Computed values

Task: estimate the GGA-PBEsol result for Cd₂HgZn₃Te₆ (P3m1, No. 156).
Answer: volume 31.0 Å^3/atom

Task: estimate the HSE result for ScGaAl₂N₄ (P4mm, No. 99) (under an applied pressure of 6 GPa).
Answer: computed minimum direct band gap 1.850 eV

Q: What does r2SCAN+SOC give for NiB2 (P63/mmc)?
A: The N(E) within ~0.2 eV of E_F is 0.402 states/eV per atom.

Task: estimate the DFT-LDA result for Cr₂Co (Fd-3m, No. 227) (-1.5% (111) biaxial strain, out-of-plane dimension fixed) (remark: doubtful: the average over energy may be far from the value at the Fermi level itself, and can even change the other way).
Answer: N(E) within ~0.2 eV of E_F 1.013 states/eV per atom